compound; functional; density of Nd d states at the Fermi level [per eV per Nd atom]
CsCl-type MgNd; r2SCAN; 1.77